DFT results

## Ga$_{7}$Ti(BF$_{4}$)$_{8}$(100) (P1)
r2SCAN meta-GGA results
E$_{surf}$: 0.1 J m-2

## YRh$_{2}$Si(10-13) (P6$_{3}$/mmc)
r2SCAN+rVV10 results
E$_{surf}$: 2.1 J m-2